Calculated properties

## Ta2AsP [#44]
PET-OMAD-S (machine-learned potential) results
heat of formation: -0.8 eV atom⁻¹

## Li3LaCSe [#156], (11-20) face, 10.1 Å film
AM05 results
electron affinity: 1.3 eV

## ZrSe [#194]
DFT (r2SCAN) results
N(E) within ~0.4 eV of EF: 0.384 states/eV per atom

## Ni4SiGe3 [Pm], Al substituting for Ge (site 3 of 3), 16.7% Al
DFT (PBE) results
mean dopant–neighbour distance over the 6 closest atoms: 2.453 angstrom
per-atom volume change ΔV/V0: -0.526 %

## InAl2P3 [#156]
PET-OMat-S+D3(BJ) (machine-learned potential) results
arithmetic mean of the Voigt and Reuss shear moduli: 39.75 GPa
Young's modulus (Voigt–Reuss–Hill average): 102.2 GPa
stiffness matrix element C11: 139.7 GPa
stiffness matrix element C12: 53.07 GPa
stiffness matrix element C13: 44.10 GPa
stiffness matrix element C33: 154.7 GPa

## InGaN2 [#26], (010) face, 11.7 Å film
DFT (PBE) results
electron affinity: 4.5 eV

## GaInAsSb [#160]
DFT (PBE) results
N(E) within ~0.2 eV of EF: 0.115 states/eV per atom

## scheelite zirconium germanate, Ge(Zr) (q = 0), 24-atom cell, from the pure elements
DFT (PBEsol) results
energy of formation: 7.7 eV

## PbSnS2, sheet
HSE06@PBE results
electron affinity: 3.1 eV

## Li2PbGeS4 [#121], (100) face, 6.5 Å film
HSE06@PBE results
E_vac − E_VBM: 6.9 eV

## HfZr5N4 [#6]
DFT (r2SCAN) results
density: 7.948 g/cm³
mean NN distance: 2.282 angstrom
a-axis lattice constant: 5.637 angstrom
b-axis length: 3.256 angstrom
lattice constant c: 8.082 angstrom
β (conventional cell): 103.4 degrees

## PtNiGe2 [Pmn21], (100) surface, 7.2 Å film
DFT (r2SCAN) results
N(E) within ~0.4 eV of EF: 0.492 states/eV per atom

## HfTiO4 (hafnium titanate) [#13], (001) face, 7.7 Å film
DFT (PBE) results
electron affinity: 3.7 eV

## zinc-blende InAs [F-43m], (110) surface, 13.1 Å film
DFT (PBE) results
mean NN distance: 2.663 angstrom
geometric slab thickness excluding atomic radii: 11.47 angstrom
shortest interatomic contact: 2.648 angstrom

## MgScGaO4 [#160], (11-20) face, 4.9 Å film
DFT (PBE) results
E_vac − E_VBM: 5.4 eV

## α-quartz SiO2 [P3221], (0001) surface, 7.3 Å film
RPBE+D3 results
E_vac − E_VBM: 8.4 eV
expt.: SiO2 (amorphous): ionisation energy 9.4 eV